At the rev-vdW-DF2 level, free-standing 2H-MoSe2 ML with W at one Mo site and an H atom adsorbed beside it (remark: the same atoms are lower as another defect; such values missed their lab check) shows a (0/+1) defect level above the top of the valence band of 0.69 eV, a (0/+1) defect level below the bottom of the conduction band of 0.81 eV, a (+1/0) charge transition level relative to the vacuum level of -4.85 eV, a (-1/0) defect level above the top of the valence band of 1.30 eV, a (-1/0) defect level below the bottom of the conduction band of 0.19 eV and a (0/-1) charge transition level relative to the vacuum level of -4.23 eV.
At the HSE06 level, a H_{i} center in zinc-blende SeZn (most favourable atomic arrangement for each defect charge) (remark: not checked against measurements) shows a (-1/+1) defect level above the top of the valence band of 1.76 eV, a pressure coefficient of ε(+1/-1) − EV of -37 meV/GPa and a pressure coefficient of the (+1/-1) transition level relative to the conduction band, as depth below the CBM of 109 meV/GPa.